Simulation summary

β-Ga2O3 (C2/m) with As on 1.67% of the Ga sites (6.3×10²⁰ cm⁻³), periodic array of neutral dopants, site beside 6 O, at the undoped r2SCAN lattice, site symmetry m
functional: r2SCAN
remark: not checked against measurements; another form is close in energy, and other methods may prefer it
average first-shell distance around arsenic: 2.130 Å
shortest As nearest-neighbor distance: 1.917 Å
longest bond distance from As to its first coordination shell: 2.365 Å
As offset from the regular lattice position: 0.11 Å
mean nearest-neighbour distance at the substitution site in the pristine host: 1.998 Å
direction-averaged linear strain of the lattice at zero stress: 0.185 %

bulk GaN (P63mc) in which arsenic occupies 2.78% of the nitrogen positions (impurity density 1.2×10²¹ cm⁻³), periodic array of neutral dopants, at the undoped r2SCAN lattice, site symmetry 3m
functional: r2SCAN
remark: not checked against measurements
average first-shell distance around arsenic: 2.238 Å
shortest As nearest-neighbor distance: 2.232 Å
longest bond distance from As to its first coordination shell: 2.254 Å
As offset from the regular lattice position: 0.05 Å
mean nearest-neighbour distance at the substitution site in the pristine host: 1.948 Å